Simulation summary

According to transition-state theory on optB88-vdW//r2SCAN+rVV10, the reaction Ru(tmm)(CO)3 → Ru(tmm)(CO)2* + CO* (Ru(tmm)(CO)3 = tricarbonyl(trimethylenemethane)ruthenium) at a full inhibitor layer of pinacolborane (bound by HBpin → HBpin*; 2.2 per nm²), less one molecule per cell, on clean TiN (100) facet (1.78 nm² surface unit cell, gas-phase pressure of 10 Pa) (remark: not checked against measurements; an unconfirmed saddle; its electronic state is in doubt; the inhibitors move aside, over an unknown barrier; the product can fall back, so it assumes a further step that takes 1 s; with estimated vibrations) has a log10 of the net rate per site in s⁻¹, ignoring competing reactions (150 °C) of 3.9, a log10 of the net rate per site in s⁻¹, ignoring competing reactions (250 °C) of 1.2 and a log10 of the net rate per site in s⁻¹, ignoring competing reactions (350 °C) of -1.2.